Simulation summary

| Crystal | Symmetry | Case | Functional | Result |
|---|---|---|---|---|
| α-TiCl$_{3}$ | - | keeping the VCl$_{3}$ lattice | DFT (LDA) | mean density of states in a window of roughly ±0.2 eV centred on E$_{F}$ 0.615 states/eV per atom; spin polarisation near the Fermi level 91.99 %; largest atomic spin magnetic moment 0.871 Bohr magnetons |
| SrBi$_{2}$O$_{6}$ (strontium bismuth oxide) | P$\bar{3}$1m | 2.5 GPa | DFT-r2SCAN | directional harmonic mean hole mass ⟨1/m$_{h}$*⟩⁻¹ 3.637 m_e |